Computed values

BaSrCuSi2O7 (space group P21, No. 4)
functional: PBEsol
remark: doubtful
directional harmonic mean hole mass ⟨1/mh*⟩⁻¹: 2.047 mₑ

Ta4TiC5 (space group R-3m, No. 166), vanadium at the tantalum position (site 2 of 2), 1 in 16
functional: N12
remark: doubtful: it includes the strain energy of another functional's geometry
ΔE_sub: 0.62 eV

MgLaCu2Ga2 (10-10) (space group P-3m1, No. 164), 11.0 Å film
functional: PBEsol
surface formation energy: 1.48 J/m2

WAl5 (space group P-1, No. 2), neutral tungsten vacancy (V_{W}), 36-atom cell
functional: r2SCAN
DOS near EF (about ±0.4 eV): 0.278 states/eV per atom

VW3 (110) (space group Fm-3m, No. 225), 4.4 Å film
functional: WC
workfunction: 4.76 eV

barium aluminum tantalate (space group Fm-3m, No. 225), neutral tantalum-on-aluminum antisite defect (Ta_{Al}), 40-atom cell
functional: r2SCAN
mean radial shift ⟨Δr⟩ of the defect's first neighbours (negative if inward): 0.027 Å
maximum displacement of a host atom from its unrelaxed position: 0.038 Å

PtCoGe (11-20) (space group P3m1, No. 156), 6.1 Å film
functional: BEEF-vdW
workfunction: 4.94 eV

WMoVSe6, ultrathin sheet
functional: PBEsol
valence band maximum below the vacuum level: 5.39 eV